GGA-PBEsol gives Hg4SSe3 (P3m1, no. 156) a wavenumber of the lowest-lying optical phonon at the Brillouin zone centre (negative if imaginary) of 19.53 cm-1, a κl,avg (300 K) of 0.819 W/m-K, a lattice contribution to the thermal conductivity normal to the c axis at room temperature of 0.806 W/m-K, a c-axis component of the lattice thermal conductivity tensor at room temperature of 0.846 W/m-K and an average lattice thermal conductivity of the isotopically pure crystal at room temperature of 0.821 W/m-K.